Q: What does hybrid DFT (HSE06) give for V_O near the a-La2O3/a-SiO2 interface (2.2 Å into the amorphous La2O3 from interface 2, at a site bonded to 4 La) (remark: one site in one model)?
A: The total spin magnetisation in charge state +2 is 0.00 μ_B and the smallest La-La interatomic distance across the vacant site (charge state +2) is 4.02 Å.

Task: estimate the r2SCAN+rVV10 result for an O atom (bonded to C, and to Al of the surface) of intact adsorbed CO2 on amorphous Al2O3 surface with F at an areal density of 7.2 atoms/nm² (coverage 0.90 per nm²) (remark: one small patch, and a learned potential made the glass; the surface is metastable, as it has a lower form).
Answer: r(O-C) 1.18 Å, d(O–Al_surf) 2.10 Å and height relative to the topmost heavy atom of the surface before adsorption 0.2 Å

Q: What does r2SCAN+rVV10//rev-vdW-DF2 give for the reaction 4/3 ScSi(s) + SiCl4(g) → 4/3 ScCl3(s) + 7/3 Si(s) (remark: not checked against measurements)?
A: The ZPE-uncorrected reaction energy (electronic energies only) is -4.02 eV, the ΔG at 200 °C with each gas at 1 bar is -3.14 eV, the ΔG at 300 °C with each gas at 1 bar is -2.97 eV and the ΔG at 400 °C with each gas at 1 bar is -2.81 eV.

Q: What does PBEsol on rescaled r2SCAN geometries give for a freestanding 2.9 nm thick membrane with (100) surface orientation, made of Al2Au [#225] (19 atomic layers, both faces Al-terminated, 300 K, current along [001]) (remark: not checked against measurements)?
A: The Sharvin conductance per unit width is 28.6 G₀/nm, the Sharvin conductance per unit cross section GSh/A is 0.764 ×10¹⁵ S/m², the specific ballistic conductance (G/A) divided by its bulk value is 1.03 and the bulk-normalized conductivity (CRTA, same τ as bulk) is 0.867.

Task: estimate the r2SCAN + T-matrix and Boltzmann transport result for a Sb dopant on a Ga site (SbGa) in hexagonal GaN (charge +1, 1 unpaired electron, no free-carrier scattering, 1e20 defects/cm³, averaged over directions) (remark: this method missed its lab check on dopants that give free carriers; the defect's scattering is probably a little low; leaves out scattering by the defect's spin or reorientation).
Answer: LTC at 300 K with a 20 nm boundary MFP 16.3 W/m·K, LTC at 300 K with a 100 nm boundary MFP 34.0 W/m·K and LTC at 300 K with a 1000 nm boundary MFP 51.5 W/m·K

Q: What does DFT (r2SCAN) give for decohesion between adjacent (311) planes in AlRu [#221] (cut between atomic planes 0.45 Å apart, with Ru outermost on one side and Al on the other) (remark: r2SCAN probably overstates the clean faces' magnetism)?
A: The energy per unit area to pull the two half-crystals rigidly apart by 0.15 Å is 0.147 J/m2, the energy per unit area to pull the two half-crystals rigidly apart by 0.3 Å is 0.508 J/m2, the energy per unit area to pull the two half-crystals rigidly apart by 0.45 Å is 0.990 J/m2, the energy per unit area to pull the two half-crystals rigidly apart by 0.6 Å is 1.525 J/m2, the energy per unit area to pull the two half-crystals rigidly apart by 0.8 Å is 2.238 J/m2 and the energy per unit area to pull the two half-crystals rigidly apart by 1.05 Å is 3.049 J/m2.

Q: What does RPBE//rev-vdW-DF2 give for the reaction Al(CH3CH(CH2)CH3)3Cl* → Al(CH3CH(CH2)CH3)2Cl* + CH3CH(CH2)CH3* on Al/Cu-terminated θ-CuAl2(101)?
A: The forward barrier Ea,fwd, referenced to the adsorbed reactant is 0.50 eV.

Task: estimate the ωB97X-D3(BJ) result for the gas-phase formation of GeH3NHN(CH3)2 and H2 from GeH4 and (CH3)2NNH2 by protonolysis.
Answer: activation entropy at 298 K and 1 bar relative to the separated reactants on the singlet surface -143.1 J/(mol K) and vibrational zero-point component of Δ‡H on the singlet PES referenced to the separated reactants -8.4 kJ mol⁻¹

Task: estimate the LC-ωPBE-D3(BJ)/SMD//B3LYP-D4 with no outer waters result for the aqueous conversion of [Ca(NO3)(OH)(H2O)5] (distorted pentagonal bipyramidal, singlet, ligand bound by 1 O) to [Ca(NO3)(OH)(H2O)6] (dodecahedral, singlet, ligand bound by 1 O) (balanced by liquid water; ligand, in any protonation state: nitrate) (remark: not checked against measurements).
Answer: ΔG°(25 °C) 23.1 kJ mol⁻¹

Task: estimate the r2SCAN+rVV10 result for an unsupported (011) nanosheet comprising 8 cationic layers of m-Hf0.5Zr0.5O2 (P21/c) (Hf and Zr in alternate planes, with 1 × (O replaced by 2 Cl) on each face per 38 Å² cell) (remark: not checked against measurements).
Answer: mean bond length of Cl bound to 1 cation (at the face with the lower vacuum level) 2.34 Å, mean Bader charge of Cl bound to 1 cation (at the face with the lower vacuum level) -0.63 e, mean d(M–Cl_2c) on the lower-E_vac face 2.68 Å, average net charge from Bader partitioning for chlorine bonded to 2 cations at the surface with the lower vacuum energy level -0.67 e, mean d(M–O_3c) on the lower-E_vac face 2.10 Å and average net charge from Bader partitioning for oxygen bonded to 3 cations at the surface with the lower vacuum energy level -1.30 e

Q: What does hybrid DFT (HSE06) give for substitutional F at the O site in a-InGaZnO with In:Ga:Zn = 1:3:2 (at an O site originally bonded to Ga at 1.85 Å, In at 2.06 Å, In at 2.12 Å, Zn at 2.47 Å) (remark: a learned potential made the glass; not checked against measurements; one site in one model; one of its charges may have a lower form; the ion has left its site, so it's more like an interstitial near a neutral vacancy; it settled at another place or with other bonds)?
A: The trap depth Ec − Et (-/+) is -0.75 eV.

Q: What does PW6B95-D3(BJ)//ωB97X-D3(BJ) give for the reactant complex of the gas-phase protolysis NiCp2 + CH3SH → Ni(CH3S)Cp + CpH (triplet) (remark: not checked against measurements)?
A: The H − H(separated reactants) at 298 K is -10.6 kJ mol⁻¹.